DFT results

Calculations on La_Al in ordered Ga₀.₇₅Al₀.₂₅P in P-43m (alloy with an ordered atomic arrangement) with hybrid DFT (HSE06) (remark: less sure for a partly filled d or f shell; a charge may not be stable) yield a (+1/0) thermodynamic transition level above the valence band edge of 0.09 eV and a (+1/0) thermodynamic transition level below the conduction band edge of 2.20 eV.